* (110) Ba2CaSr6 surface [C2/m], film thickness 10.8 Å: r2SCAN meta-GGA avg. NN distance rNN 4.164 Å, geometric slab thickness excluding atomic radii 9.377 Å, smallest interatomic separation 4.100 Å
* S4SnZr [Cm]: r2SCAN+D3(BJ) V/N 23.1 Å³/atom